Calculated properties

| Crystal | Symmetry | Theory | Remark | Mixing enthalpy with respect to P31m Mg$_5$ZnO$_6$ and P31m ZnCd$_5$O$_6$ [meV per atom] |
|---|---|---|---|---|
| MgZnCd4O6 | Cm | WC | doubtful: it includes the strain energy of another functional's geometry | -6.099 |